First-principles data

Compound	Symmetry	System	Functional	Result
Ni9InSn2	P4/mmm	neutral In vacancy, 48-atom cell, from the pure elements	PET-OMat-S (machine-learned potential)	E_form 2.76 eV
Sc4CoCu3 intermetallic	P4/mmm	-	r2SCAN	C13 68.97 GPa; C33 149.3 GPa; C44 50.19 GPa; maximum local spin moment 1.313 Bohr magnetons; polycrystalline Poisson's ratio ν (Hill average) 0.287; longitudinal acoustic velocity (polycrystalline average) 5.463 km s⁻¹
ordered Sn0.25Ge0.75Se0.75Te0.25	R3m	(11-20) surface, 10.1 Å thick	LDA	EA 4.38 eV
barium hafnium indium oxide (Ba3Hf2InO9)	P-3m1	Ca_Ba (site 1 of 2), sublattice concentration 1/6	r2SCAN	a 5.903 Å; length of lattice vector c 7.264 Å; atomic volume change ΔΩ/Ω0 -1.795 %